Computed values

With hybrid DFT (HSE06), we obtain for Co substituting for Mg in magnesium oxide MgO (Fm3̄m) (total spin moment of 3 μB in the 0 charge state and 2 μB in the -1 charge state) a mass-weighted lattice relaxation ΔQ between the 0 and -1 charge states of 1.14 amu^½ Å and a ΔR_max between charge states 0 and -1 of 0.09 Å.
With hybrid DFT (HSE06), we obtain for F on O's site next to interstitial H in α-Al2O3 (R-3c) (net spin 1 μB at charge +1 and 0 μB at charge 0) (remark: one charge is never the lowest (negative U)) a mass-weighted lattice relaxation ΔQ between the +1 and 0 charge states of 4.13 amu^½ Å and a ΔR_max between charge states +1 and 0 of 1.21 Å.